Simulation summary

Q: What does r2SCAN+rVV10 with HSE06 band edges + a polaron self-interaction correction give for Sb on Se's site in wurtzite CdSe [P63mc] (remark: spin-orbit coupling matters here, and is left out; may be too deep; this method missed its lab check)?
A: The transition level ε(0/−1) measured from the VBM is 0.97 eV and the transition level ε(0/−1) measured down from the CBM is 0.61 eV.

Q: What does r2SCAN with HSE06 band edges give for a Fe-for-Al substitution in scandium aluminum nitride (ScAl7N8) [Cm, No. 8] (an ordered alloy, on the 2a site with 4 N neighbours at a mean 1.91 Å) (remark: less sure for a partly filled d or f shell; the host's gap may be too narrow; this method missed its lab check)?
A: The transition level ε(−1/−2) measured from the VBM is 5.03 eV and the transition level ε(−1/−2) measured down from the CBM is 0.31 eV.